| Compound | Space group | Case | Method | Compression modulus [GPa] |
|---|---|---|---|---|
| Ga₃KRb | I4/mmm | - | r²SCAN | 25 |
| BeVSi | Pnma | - | r²SCAN | 171 |
| V₂PbBaO₆ | I4mm | - | r²SCAN+U | 63 |
| GaZnSc | P6₃/mmc | - | r²SCAN | 91 |
| ZnCuI₃ | C222₁ | - | r²SCAN+rVV10 | 23 |
| Mo₃Li₄O₁₁ | C2 | non-spin-polarized | r²SCAN | 17 |
| In₃HgPt₂Y₃ | P6̄2m | - | r²SCAN | 95 |
| PdO2 | Pnma | - | GGA-PBE | 120 |
| BiInCsSb | C2/m | - | r²SCAN+rVV10 | 20 |
| GaPtZr | P6̄2c | - | GGA-PBE | 156 |
| GdNiCuZnGa2 | Cmcm | - | r²SCAN+rVV10 | 104 |
| In₈PdLa₂ | P4/mmm | - | r²SCAN | 62 |
| GdB9 | P4/mmm | - | r²SCAN | 155 |
| tetragonal lead tin fluoride | - | - | r²SCAN+rVV10 | 38 |
| Mg3Ag4Zn | I4/mmm | - | r²SCAN | 78 |
| Gd2MgTiO6 | P21/c | - | r²SCAN | 175 |
| Sn3Ir2S3 | R-3 | - | r²SCAN+rVV10 | 112 |
| rubidium peroxide | P6₃/mmc | non-spin-polarized | r²SCAN | 29 |
| MgKP | P4/nmm | - | r²SCAN | 33 |
| LuIr2 | Fd-3m | - | r²SCAN | 226 |
| Mo₃S₃Br | R3̄ | - | r²SCAN | 42 |
| ZrTeI | F4̄3m | - | r²SCAN+rVV10 | 35 |
| Hf₂LaTlS₆ | Pmc2₁ | - | r²SCAN+rVV10 | 80 |
| TlZn₄As₃ | R3̄m | - | r²SCAN+rVV10 | 52 |